* baddeleyite-type HfO$_2$, Al–Si defect pair (Al$_\text{Hf}$–Si$_\text{Hf}$), charge 0, spin 1/2, about C1 symmetry, nucleus: Si with 4 O at 1.64 to 1.66 Å, part of the defect, 2.87 Å from the atom with the most spin: DD-PBE0 on HSE06 geometries (remark: a lower, rearranged state exists) Voronoi spin population of the atom -0.005 electrons
* the reaction NH3* → NH2* + H* on Ir(211) precovered with 1.8 CH2CHCH2 per nm², 1.09 nm² cell: harmonic transition-state theory on rev-vdW-DF2 (remark: this method missed its lab check on clean surfaces' barriers) log₁₀ of the forward rate constant k$_f$ (s⁻¹) at 200 °C 5.0, log₁₀ of the forward rate constant k$_f$ (s⁻¹) at 300 °C 6.3, log₁₀ of the forward rate constant k$_f$ (s⁻¹) at 400 °C 7.3, lg(k$_{rev}$/s⁻¹) at 300 °C, site-normalised, unit coverages -0.1
* wurtzite AlN, vacancy–H defect pair (v$_\text{Al}$–H$_\text{i}$), charge -1, C1 but nearly Cs symmetry, local vibrational mode: the 3rd highest of 3, a bend or wag of H across its bond to N: HSE06 at r²SCAN's lattice harm. freq. 965 cm⁻¹
* zinc blende AlN co-doped with 25% Mg and 8.33% W on the cation sites, stress-free, one quasi-random Al32Mg12W4N48 cell: HSE06 on r²SCAN+rVV10 geometries (remark: not checked against measurements) energy referenced to the wurtzite polymorph 4.1 meV per formula unit
* adsorbate-free cubic-phase TaN(100) with structural distortion, Si atom (bonded to 2 H and 2 I, and to N of the surface) of intact adsorbed SiH2I2, coverage 0.65 per nm²: PBEsol ΔSCF on r²SCAN+rVV10 geometries (remark: its lab check passed, but had no case like this; the thin slab distorts; the surface is metastable, as it has a lower form; the slab is probably too thin, so it may be 0.4 eV off; at best metastable, as a reacted form is lower) Si 2p3/2 core-level binding energy (CLBE, Fermi-level reference, aligned to one measured peak) 101.67 eV
* gaseous CHFBr, name: bromofluoromethyl radical: binary-encounter-Bethe (BEB) theory on G0W0 levels//ωB97X-D3(BJ) (remark: not checked against measurements) total electron impact ionisation cross-section at 10 eV 0.0523 Å², total electron impact ionisation cross-section at 12 eV 0.255 Å², total electron impact ionisation cross-section at 15 eV 1.11 Å², total electron impact ionisation cross-section at 20 eV 2.58 Å², total electron impact ionisation cross-section at 30 eV 4.84 Å², total electron impact ionisation cross-section at 50 eV 6.80 Å²
* gas-phase protolysis Ti(CH3)2Cp2 + HI → Ti(CH3)Cp2I + CH4: PBE0-D3(BJ)//ωB97X-D3(BJ) (remark: the same calculation in ωB97M-V missed its lab check on activation energies) singlet TS enthalpy at 298 K with respect to the isolated reactants (step 1 of 2) -10.5 kJ mol⁻¹
* sphalerite-type CdTe, Cd-site Zn (Zn$_\text{Cd}$), charge 0: r2SCAN meta-GGA average Bader charge of 4 Te atoms 2.7 Å from the defect center -0.60 e, average Bader charge of 11 Cd atoms 4.6 Å from the defect center 0.61 e, average Bader charge of 4 Te atoms 5.4 Å from the defect center -0.61 e
* elementary step CH$_3$N* → CH$_2$N* + H* at the Al/Ru-terminated (110) surface of RuAl: harmonic transition-state theory on rev-vdW-DF2 (remark: this method missed its lab check on barriers) log₁₀ of the forward rate constant k$_f$ (s⁻¹) at 200 °C 10.2, log₁₀ of the forward rate constant k$_f$ (s⁻¹) at 300 °C 10.6, log₁₀ of the forward rate constant k$_f$ (s⁻¹) at 400 °C 10.9, lg(k$_{rev}$/s⁻¹) at 300 °C, site-normalised, unit coverages 8.0
* amorphous InZnO_x (In/Zn = 1/5), O atom (bonded to 3 In and 1 Zn; 2.44 Å from the defect) at an O vacancy (charge +2; the missing O was bonded to 2 In and 2 Zn; nearest metals Zn at 2.3 Å, Zn at 2.4 Å, In at 2.4 Å, In at 2.7 Å and Zn at 2.9 Å): r2SCAN meta-GGA (remark: not checked against measurements; a learned potential made the glass; without the cell's charged background, about 0.2 eV higher per unit of positive charge; with the core hole its sign may differ) initial-state O 1s binding energy relative to the average for oxygen in the defect-free film -0.15 eV, initial-state contribution to the O 1s binding energy shift, referenced to the same atom with no defect present 0.08 eV
* TaCl/TaSi$_2$(10$\bar{1}$2) (Si-terminated, Si precoverage 15.7 nm⁻²), 1.53 nm² cell: optB88-vdW//rev-vdW-DF2 (remark: the same calculation in rev-vdW-DF2 missed its lab check on clean surfaces; an adsorbed state may be short-lived; the layer has a lower arrangement that the search missed; the layer is metastable) formation energy E$_f$ with respect to solid tantalum and gaseous HCl and H$_2$ -2.36 eV
* clean Si(001)-2×1, reaction PH2C(CH3)3(g) → PHC(CH3)3* + H* (dissociative adsorption) at facing atoms of two dimer rows (bare Si and bare Si), 2.36 nm² cell: r²SCAN+rVV10 (remark: not checked against measurements; a state with two lone dangling bonds may have a lower, spin-polarized form) overall reaction energy, from the separated reactants to the product -2.28 eV